First-principles data

Within MS0, Si substituting for O (site 3 of 5) in monoclinic Y2O3 [C2/m] (1 in 27) (remark: doubtful: it includes the strain energy of another functional's geometry) is found to have a substitution energy of 10.65 eV.
A Cd dopant on a Na site (7-fold site) in PdNa₂S₂ [Cmc2₁] (1 out of 12) was studied in DFT-HSE06 (remark: doubtful: it includes the strain energy of another functional's geometry), where its substitution energy equals 2.02 eV.
Within DFT-HSE06, a C dopant on a N site (next to 4 Sc and 2 Y) in InSc₃Y₂N₆ [P2/m] (1 out of 12) (remark: doubtful: it includes the strain energy of another functional's geometry) is found to have a substitution energy of 4.28 eV.
A Zn dopant on a Ta site (site 2 of 2) in 4Hb-tantalum disulfide (1 out of 12) was studied in r2SCAN+D3(BJ)-ATM, where its substitution energy equals 3.64 eV.
A Mg dopant on a Zn site in Zn₂Au₃Ti [P4/mmm] (1 out of 8) was studied in DFT-HSE06 (remark: doubtful: it includes the strain energy of another functional's geometry), where its substitution energy equals -0.62 eV.
Within r2SCAN+rVV10, a Ca dopant on a vanadium site (5-fold site) in vanadium pentoxide (V₂O₅) [P1̄] (1 out of 8) (remark: doubtful: it includes the strain energy of another functional's geometry) is found to have a substitution energy of 5.01 eV.
Mo substituting for Mg in Mg2SiO4 [Fd-3m] (1 in 16) was studied in SCAN (remark: doubtful: it includes the strain energy of another functional's geometry), where its substitution energy equals 5.32 eV.
Within DFT-r2SCAN, a S dopant on a C site in NbTa₄C₄ [I4/m] (1 out of 16) is found to have a substitution energy of 1.66 eV.